DFT results

When ZnGa3AsTe4 in P1 is calculated with r²SCANh, the computed Eg is 1.6 eV.